ωB97X-D3(BJ) predicts that the gas-phase oxidative addition CuI + HCl → CuHClI has a Hirshfeld charge of Cu in the first reactant of 0.36 e, a d(Cl–H) of the reacting bond in the second reactant of 1.28 Å, a BO_Mayer(Cl–H) of the reacting bond in reactant 2 of 0.99 and a charge on the chlorine centre in the second reactant by Hirshfeld partitioning of -0.13 e.